First-principles data

| formula | space group | system | method | remark | surface energy [J/m2] |
|---|---|---|---|---|---|
| TiSiSb | P4/nmm | (100) facet, film thickness 9.0 Å | DFT (PBEsol) | - | 1.65 |
| TlNa$_{4}$I$_{5}$ | Immm | (010) facet, film thickness 13.2 Å | WC | doubtful: it includes the strain energy of another functional's geometry | 0.11 |
| Ga6P5Sb | Cm | (010) surface, 17.6 Å film | MACE-MPA-0+D3(BJ) (machine-learned potential) | - | 0.99 |
| Au$_{2}$Pd$_{6}$Pt | C2/m | (100) facet, film thickness 8.3 Å | SevenNet-l3i5 (machine-learned potential) | - | 1.28 |
| CuAu$_{2}$Pd$_{2}$ | C2/m | (110) facet, film thickness 10.6 Å | optB88-vdW | doubtful: it includes the strain energy of another functional's geometry | 1.62 |
| Cu$_{2}$Au$_{7}$ | P$\bar{6}$2m | (10$\bar{1}$0) facet, film thickness 6.7 Å | vdW-DF-cx | doubtful: it includes the strain energy of another functional's geometry | 1.61 |
| RhV$_{4}$ | C2/m | (001) facet, film thickness 7.9 Å | HSE06 hybrid DFT | doubtful: it includes the strain energy of another functional's geometry | 3.01 |
| Cu$_{2}$ScMg | Fm$\bar{3}$m | (110) facet, film thickness 4.5 Å | r2SCAN meta-GGA | - | 1.30 |
| Pt5Cu | P4/mmm | (110) surface, 3.9 Å film | vdW-DF3-opt2 | doubtful: it includes the strain energy of another functional's geometry | 2.24 |
| divanadium trisulfide (V$_{2}$S$_{3}$) | R$\bar{3}$c | (10$\bar{1}$1) facet, film thickness 9.3 Å | HSE06 hybrid DFT | doubtful: it includes the strain energy of another functional's geometry | 0.56 |
| Al$_{3}$Ag$_{7}$ | Pmm2 | (110) facet, film thickness 9.4 Å | r2SCAN meta-GGA | - | 0.80 |
| AlIrZrMg | F$\bar{4}$3m | (110) facet, film thickness 11.3 Å | DFT-LDA | doubtful: it includes the strain energy of another functional's geometry | 1.88 |
| Ti2Pd3 | Cmcm | (110) surface, 8.9 Å film | DFT (PBEsol) | - | 1.96 |
| Ru5Rh | P-6m2 | (11-20) surface, 4.0 Å film | HSE06 hybrid DFT | doubtful: it includes the strain energy of another functional's geometry | 3.31 |
| CuGaGe | F-43m | (110) surface, 10.2 Å film | PET-MAD-S 1.6 (machine-learned potential) | - | 0.85 |
| Au$_{2}$ThK$_{2}$Te$_{4}$ | C2/m | (010) facet, film thickness 9.1 Å | r2SCAN meta-GGA | - | 0.52 |